| Formula | Space group | Method | Minimum H–N interatomic distance [Å] | Minimum C–H interatomic distance [Å] | Minimum C–O interatomic distance [Å] |
|---|---|---|---|---|---|
| C9H20N2O4 | P21 | r²SCAN+rVV10 | 1.04 | 1.09 | 1.25 |